Simulation summary

Within HSE06 on r2SCAN geometries, a Zn atom (neighbours O at 1.93, 2.03 and 2.06 Å; H at 1.72 Å; nearest metal Ga at 2.78 Å; 1.72 Å from the defect) at an O vacancy holding one H (charge -1; as H on metal; the missing O was bonded to 2 In and 2 Zn; nearest metals Zn at 1.9 Å, In at 2.0 Å, In at 2.5 Å, Zn at 2.8 Å and In at 3.5 Å) in a-InGaZnO4 (cooling rate 270 K/ps) (remark: such values missed their lab check; a learned potential made the glass; metals trap two of the electrons, and in HSE06 such forms are almost never as stable as charge +1; includes a lasting rearrangement of the glass) is found to have a ⁶⁷Zn NQCC (C_Q) of -20.4 MHz and a quadrupole asymmetry parameter η of 0.72. A Zn atom (bonded to 3 O and 1 H; to 4 O without the defect; 1.75 Å from the defect) at an O vacancy holding one H (charge +1; as H on metal; the missing O was bonded to 4 Zn; nearest metals Zn at 1.8 Å, Zn at 1.8 Å, Zn at 2.4 Å, Zn at 2.9 Å and Zn at 3.1 Å) in non-crystalline In-Zn oxide of metal composition In:Zn = 1:5 was studied in HSE06 on r2SCAN geometries (remark: such values missed their lab check; a learned potential made the glass), where its ⁶⁷Zn NQCC (C_Q) equals 10.9 MHz. A Zn atom (bonded to 6 O; 3.91 Å from the defect) at an O vacancy holding one H (charge -1; as H on metal; the missing O was bonded to 1 In and 2 Zn; nearest metals Zn at 1.6 Å, Zn at 1.9 Å, In at 2.0 Å, Zn at 3.0 Å and Zn at 3.1 Å) in amorphous In-Ga-Zn oxide (In:Ga:Zn = 1:1:2) was studied in LAK on r2SCAN geometries (remark: such values missed their lab check; a learned potential made the glass; it may ionize in a larger cell; metals trap two of the electrons, and in HSE06 such forms are almost never as stable as charge +1), where its ⁶⁷Zn NQCC (C_Q) equals -17.0 MHz. Within HSE06 on r2SCAN geometries, a Zn atom (neighbours O at 1.96, 2.01 and 2.06 Å; H at 1.65 Å; nearest metal Zn at 2.91 Å; 1.65 Å from the defect) at interstitial H (charge -1; as H on metal; nearest metals Zn at 1.6 Å, Zn at 1.9 Å, Zn at 2.6 Å, Zn at 2.8 Å and Zn at 2.9 Å) in amorphous InGaZnO_x (In/Ga/Zn molar ratio 1/1/4) (remark: such values missed their lab check; a learned potential made the glass; usually not the lowest form at this charge; includes a lasting rearrangement of the glass) is found to have a ⁶⁷Zn NQCC (C_Q) of 17.3 MHz and a quadrupole asymmetry parameter η of 0.39. Within DFT (r2SCAN), a Zn atom (bonded to 4 O; 3.46 Å from the defect) at an O vacancy (charge +2; the missing O was bonded to 2 In and 1 Zn; nearest metals In at 2.0 Å, In at 2.1 Å, Zn at 2.8 Å, Zn at 3.3 Å and Zn at 3.5 Å) in amorphous In-Zn oxide (In:Zn = 1:1) (remark: such values missed their lab check; a learned potential made the glass) is found to have a ⁶⁷Zn NQCC (C_Q) of 27.8 MHz and a quadrupole asymmetry parameter η of 0.58. Within HSE06 on r2SCAN geometries, a Zn atom (bonded to 4 O at 1.90 to 2.21 Å) in non-crystalline Ga-Zn oxide of metal composition Ga:Zn = 1:2 (defect-free, melt-quenched sample 2) (remark: such values missed their lab check; a learned potential made the glass) is found to have a ⁶⁷Zn NQCC (C_Q) of 27.4 MHz. A Zn atom (bonded to 4 O at 1.88 to 2.17 Å) in amorphous InGaZnO_x (In/Ga/Zn molar ratio 1/2/1) (defect-free, melt-quenched sample 1) was studied in HSE06 on r2SCAN geometries (remark: such values missed their lab check; a learned potential made the glass), where its ⁶⁷Zn NQCC (C_Q) equals 25.3 MHz. A Zn atom (bonded to 4 O at 1.90 to 2.13 Å) in amorphous InGaZnO_x (In/Ga/Zn molar ratio 3/1/1) (defect-free, melt-quenched sample 3) was studied in LAK on r2SCAN geometries (remark: such values missed their lab check; a learned potential made the glass; the sign means little, as η is near 1), where its ⁶⁷Zn NQCC (C_Q) equals 33.3 MHz. Within LAK on r2SCAN geometries, a Zn atom (bonded to 4 O; to 3 O without the defect; 2.35 Å from the defect) at an O vacancy (charge 0; the missing O was bonded to 2 In and 2 Zn; nearest metals In at 1.7 Å, Zn at 2.3 Å, In at 2.5 Å, Zn at 2.6 Å and Zn at 3.1 Å) in amorphous In-Zn oxide (In:Zn = 1:3) (remark: such values missed their lab check; a learned potential made the glass; it may ionize in a larger cell; includes a lasting rearrangement of the glass; the sign means little, as η is near 1) is found to have a ⁶⁷Zn NQCC (C_Q) of 20.6 MHz. A Zn atom (bonded to 4 O; 3.14 Å from the defect) at an O vacancy holding one H (charge +1; as H on metal; the missing O was bonded to 2 In, 1 Ga and 1 Zn; nearest metals Zn at 1.9 Å, In at 2.2 Å, Ga at 2.4 Å, In at 2.6 Å and Zn at 3.1 Å) in amorphous InGaZnO_x (In/Ga/Zn molar ratio 2/1/2) was studied in DFT (r2SCAN) (remark: such values missed their lab check; a learned potential made the glass), where its ⁶⁷Zn NQCC (C_Q) equals 18.5 MHz and its quadrupole asymmetry parameter η equals 0.88. Within DFT (r2SCAN), a Zn atom (bonded to 3 O at 1.83 to 2.06 Å) in non-crystalline Ga-Zn oxide of metal composition Ga:Zn = 1:5 (defect-free, melt-quenched sample 1) (remark: such values missed their lab check; a learned potential made the glass; the sign means little, as η is near 1) is found to have a ⁶⁷Zn NQCC (C_Q) of 45.0 MHz and a quadrupole asymmetry parameter η of 0.91. A Zn atom (bonded to 4 O; 2.84 Å from the defect) at interstitial H (charge +1; as a hydroxyl; nearest metals Ga at 2.5 Å, In at 2.7 Å, Ga at 2.8 Å, Zn at 2.8 Å and In at 2.9 Å) in amorphous InGaZnO_x (In/Ga/Zn molar ratio 2/2/1) was studied in HSE06 on r2SCAN geometries (remark: such values missed their lab check; a learned potential made the glass), where its ⁶⁷Zn NQCC (C_Q) equals 13.9 MHz.